Calculated properties

With r²SCAN, we obtain for GaAlSb₂ (gallium aluminum antimonide) (P3m1) a theoretical width of the largest electronic gap close to EF of 0.512 eV and a theoretical occupied-unoccupied gap of 0.512 eV.
Calculations on the (112̄0) surface of hexagonal-diamond germanium (P6₃/mmc) (8.0 Å slab, dangling bonds saturated with H) with LDA (remark: doubtful: it includes the strain energy of another functional's geometry) yield a surface energy γ relative to the bulk crystal and gas-phase H₂ of 0.308 J m⁻².
With r²SCAN+D3(BJ)-ATM, we obtain for the Ag-Al compound Ag₃Al₄ (I4/mmm) a DOS within ~0.4 eV of EF of 0.287 states/eV per atom.
Calculations on B1 yttrium bismuthide with PBE yield a cell volume per atom of 32 Å³ per atom.